DFT results

formula; case; functional; remark; result
a single Ru adatom on monolayer MoS2 under 3% of biaxial tension; -; HSE06+D3(BJ)//r2SCAN+rVV10; the same calculation in r2SCAN+rVV10 missed its lab check on metal adatoms; adatom adsorption energy E_ads (gas-phase atom as zero, negative if bound) -2.871 eV
the gas-phase reaction B(OEt)3 + H2S → B(OEt)2(SH) + EtOH; -; transition-state theory on PBE0-D3(BJ); "not checked against measurements; the barrier from the reactants' complex may be much higher"; "decadic logarithm of the rate per molecule (s⁻¹) at T = 200 °C with 100 Pa of the co-reactant -9.0; decadic logarithm of the rate per molecule (s⁻¹) at T = 300 °C with 100 Pa of the co-reactant -7.0; decadic logarithm of the rate per molecule (s⁻¹) at T = 400 °C with 100 Pa of the co-reactant -5.5"
In2O3 in the amorphous phase; "O atom (bonded to 4 In; 3.14 Å from the defect) at interstitial H (charge +1; as a hydroxyl; nearest metals In at 2.5 Å, In at 2.5 Å, In at 2.6 Å, In at 2.7 Å and In at 2.8 Å)"; HSE06 on r2SCAN geometries; "such values missed their lab check; a learned potential made the glass"; electric quadrupole coupling constant C_Q of the O-17 nucleus 1.93 MHz
COH on Al-terminated Al3Ta(110); -; rev-vdW-DF2; -; "closest C(ads)–Al(surf) contact 2.00 angstrom; closest C(ads)–Ta(surf) contact 2.14 angstrom; length of the C–O bond in the adsorbed state 1.38 angstrom; length of the O–H bond in the adsorbed state 0.99 angstrom"
HfSiO4 glass; one H2O molecule, static geometry at the minimum-energy site of one simulation cell, centre 2.52 Å from the closest atom of the guest-free glass, closest contact H···O = 2.16 Å; r2SCAN+rVV10; "a learned potential made the glass; for the intact gas, which may also react with the glass"; "net AIM charge on the molecule 0.03 e; internuclear distance of the longest bond in the molecule 0.978 angstrom; largest single-atom displacement of the glass network 0.22 angstrom; glass strain energy 0.28 eV"
the gas-phase dissociative ionization e⁻ + AsO2F → AsO2 + F⁺ + 2 e⁻; -; B2GP-PLYP-D3(BJ)//ωB97X-D3(BJ); not checked against measurements; thermodynamic threshold (T = 0 K) 21.16 eV
the reaction TiBr4* + Si* → TiBr3* + SiBr* on Si-terminated TiSi(210) (axes b < c < a); -; harmonic transition-state theory on optB88-vdW//rev-vdW-DF2; the same calculation in rev-vdW-DF2 missed its lab check on barriers; "log₁₀(k_1/s⁻¹), forward step, per site with θ = 1 for each adsorbed reactant, T = 200 °C 6.3; log₁₀(k_1/s⁻¹), forward step, per site with θ = 1 for each adsorbed reactant, T = 300 °C 7.3; log₁₀(k_1/s⁻¹), forward step, per site with θ = 1 for each adsorbed reactant, T = 400 °C 8.0; common logarithm of the rate constant of the back reaction in s⁻¹ per site, at 300 °C and unit coverages 6.6"
amorphous InGaZnO4 (cooled at 270 K/ps); O atom (bonded to 2 In and 1 Ga at 1.86 to 2.14 Å), defect-free, quenched sample 7; LAK on r2SCAN geometries; "such values missed their lab check; a learned potential made the glass"; electric quadrupole coupling constant C_Q of the O-17 nucleus 4.80 MHz